DFT results

CsRbSn2O3 (space group R-3m) (-0.8% biaxial strain in the (10-10) plane) was studied in HISS, where its calculated smallest valence-to-conduction band gap at the same k-point equals 1.948 eV, its strain-induced change in total energy equals 0.603 meV per atom and its mean in-plane stress σ∥ (positive = tensile) equals -0.495 GPa.
Within HSE06, K3NaS4O10 (space group Pm) is found to have a calculated smallest valence-to-conduction band gap at the same k-point of 4.712 eV.
CdI2-type SiS2 (space group P-3m1) (+1% uniaxial strain along [11-20], other dimensions held) was studied in LDA, where its calculated smallest valence-to-conduction band gap at the same k-point equals 1.804 eV.
Within HSE06, Zr2HgI2Br2 (space group C2/m) (remark: doubtful: it relaxed to a cell whose proportions differ from the given one's by over 8%) is found to have a calculated smallest valence-to-conduction band gap at the same k-point of 1.102 eV and a reciprocal of the direction-averaged inverse hole effective mass of 1.018 m_0.